Computed values

Formula	Symmetry	Method	Result	lab value
Al₁₄ZnAg	#38	DFT-r2SCAN	lightness in the CIE L*a*b* color space 96; CIELAB a* 0.00; b* coordinate in CIELAB colour space 0.00; metric chroma C*ab 1	-
Al₂AgKBr₈	#147	r2SCAN+rVV10 shifted to the HSE06 gap	RI (long-wavelength limit) 1.81; ε_inf 3.26; index of refraction at 589 nm 1.84; double refraction at long wavelengths 0.004; birefringence value (Δn) at λ = 589 nm 0.004; Abbe coefficient 34	-
Ir₄Ru₄Co	#139	DFT-r2SCAN	3d orbital population per Co atom (occupied states) 7.7; band center ε_3d − EF of occupied Co states -2.34 eV; 4d orbital population per Ru atom (occupied states) 7.2; band center ε_4d − EF of occupied Ru states -3.35 eV; 5d orbital population per Ir atom (occupied states) 7.8; band center ε_5d − EF of occupied Ir states -3.87 eV	-
CaLaSn	P4/nmm	DFT-r2SCAN	volume-specific absorption cross-section σ_abs/V of a small sphere in H₂O (400–700 nm) 16 μm²/μm³; volume-specific absorption cross-section σ_abs/V of a small sphere in H₂O (700–1350 nm) 4.2 μm²/μm³	-
ZnLaBa₂Se₅	#36	r2SCAN+rVV10	volume 29.8 Å3/atom	-
LaIrSn	P-62m	DFT-r2SCAN	5d orbital population per La atom (occupied states) 2.2; band center ε_5d − EF of occupied La states -2.59 eV; 4f orbital population per La atom (occupied states) 0.2; band center ε_4f − EF of occupied La states -1.74 eV; 5d orbital population per Ir atom (occupied states) 8.1; band center ε_5d − EF of occupied Ir states -2.34 eV	-
Na2MgCrF7	Imma	r2SCAN+U	300 K effective density of valence-band states NV 1.1e+21 cm⁻³; energy separation to the next valence band of the same spin 0.00 eV; magnitude of the VBM offset between spin channels 2.09 eV	-
IrNiLaO₆	#149	r2SCAN+U	absolute value of the nuclear quadrupole coupling constant of nickel 25.9 MHz; highest Ni NQR frequency 13.0 MHz; oxygen electric field gradient (Vzz) -7.11 ×10²¹ V/m²; EFG asymmetry parameter η at the O site 0.67; absolute value of the nuclear quadrupole coupling constant of oxygen 4.40 MHz; highest O NQR frequency 1.23 MHz	-
UY₂Li₂S₆	#12	DFT-r2SCAN	formation energy per atom -2.01 eV/atom	-
Li₅Si₂As₄	#12	DFT-r2SCAN	intensity reflection coefficient at 450 nm 33 %; intensity reflection coefficient at 550 nm 29 %; intensity reflection coefficient at 633 nm 23 %; intensity reflection coefficient at 650 nm 22 %	-
BiBaO₂Cl	#63	DFT-r2SCAN	elastic modulus c44 19.3 GPa; elastic modulus c55 17.0 GPa; elastic modulus c66 12.6 GPa	-
Al₂Pd₃Y₃	#193	DFT-r2SCAN	intensity reflection coefficient at 450 nm 43 %; intensity reflection coefficient at 550 nm 54 %; intensity reflection coefficient at 633 nm 56 %; intensity reflection coefficient at 650 nm 56 %	-
FePd6Bi	Fm-3m	DFT-r2SCAN	formation energy per atom -0.16 eV/atom	-
Ga₂Ag	#164	DFT-r2SCAN	spectral extent of optical hyperbolicity 0.00 eV; average interband contribution to Im(ε) in the 800–2500 nm range 58	-
NbRb₃F₈	#186	DFT-HSE06	theoretical VBM–CBM gap 5.01 eV	-
CrMn₃La₃SrO₁₂	#146	r2SCAN+U	slope of Eg versus pressure -9.6 meV/GPa; theoretical band-gap deformation potential dE_g/d ln V 1.72 eV; logarithmic volume derivative of the magnetic moment 0.34; incompressibility K 179 GPa	-
SrSiAs₂O₈	#12	DFT-r2SCAN	VB1–VB2 splitting 0.14 eV	-
PtRhCoTi	#47	DFT-r2SCAN	modulus of rigidity 114 GPa; elastic modulus 292 GPa; Poisson's ratio 0.28; ρ_calc 12.2 g/cc; incompressibility K 220 GPa; universal anisotropy index A^U 0.70	-
AlLa₂Ge₆	#12	DFT-r2SCAN	volume 22.0 Å3/atom	-
NiGa2GeO6	C2/c	r2SCAN+U shifted to the HSE06 gap	RI (long-wavelength limit) 1.90; ε_inf 3.62; index of refraction at 589 nm 1.93; double refraction at long wavelengths 0.034; birefringence value (Δn) at λ = 589 nm 0.033; Abbe coefficient 38	-
Zn₃Pt₁₂Pd	#123	DFT-r2SCAN	average atomic basin volume of palladium from Bader analysis 13.5 Å³; average atomic basin volume of platinum from Bader analysis 16.3 Å³; average atomic basin volume of zinc from Bader analysis 9.7 Å³	-
OsHCl₆	#2	r2SCAN+rVV10 shifted to the HSE06 gap	theoretical onset–gap separation (E_onset − E_gap) 0.10 eV; energy at which direct absorption first reaches 10 per micrometre 2.32 eV; optical absorption coefficient for vertical transitions at a wavelength of 589 nm 7.7 per μm; ideal solar cell efficiency for a 0.5 μm thick absorber with direct absorption only 23.8 %	-
Rh2PtZn	Cm	DFT-r2SCAN	mean net atomic charge of Rh from Bader analysis -0.06 e; mean net atomic charge of Pt from Bader analysis -0.44 e; mean net atomic charge of Zn from Bader analysis 0.57 e	-
CuNi₃	#25	DFT-r2SCAN	modulus of rigidity 78.9 GPa; elastic modulus 209 GPa; Poisson's ratio 0.33; ρ_calc 9.26 g/cc; incompressibility K 201 GPa; universal anisotropy index A^U 0.36	-
ZrBa₂O₃	#71	DFT-r2SCAN	volume-specific absorption cross-section σ_abs/V of a small sphere in H₂O (400–700 nm) 19 μm²/μm³; volume-specific absorption cross-section σ_abs/V of a small sphere in H₂O (700–1350 nm) 7.9 μm²/μm³	-
Rh₂MnTi	#225	DFT-r2SCAN	Mn local moment 3.99 Bohr magnetons; Rh local moment 0.46 Bohr magnetons	-
Sc₆CSe₃S₂	#12	DFT-r2SCAN	interband imaginary permittivity ε″ at 3 eV 4.8; interband imaginary permittivity ε″ at 5 eV 9.4	-
CsCl-type TlBr	Pm-3m	r2SCAN+rVV10	electron DOS effective mass 0.44 m₀; conduction band effective density of states Nc at room temperature 7.4e+18 cm⁻³; energy separation to the next conduction band 3.81 eV; effective mass (holes) 0.42 m₀; valence band DOS mass 0.84 m₀; 300 K effective density of valence-band states NV 1.9e+19 cm⁻³	hole mass 0.7 m_e (cubic, polaron)
Rb2Bi2PaS6	C2/m	DFT-HSE06	theoretical VBM–CBM gap 2.05 eV	-
V2NiPt3	Pmm2	DFT-r2SCAN	theoretical VBM–CBM gap 0.00 eV	-
PuLa₂Cs₃Te₆	#12	r2SCAN+rVV10	effective mass of electrons along the crystallographic b axis 9.9 m₀; effective electron mass at 6° to the a direction 36 m₀	-
Bi₂GeSe₄	#166	r2SCAN shifted to the HSE06 gap+SOC	RI (long-wavelength limit) 5.03; ε_inf 25.3; index of refraction at 589 nm 5.13; double refraction at long wavelengths 0.466; birefringence value (Δn) at λ = 589 nm 0.377; energy at which direct absorption first reaches 1 per micrometre 0.53 eV	-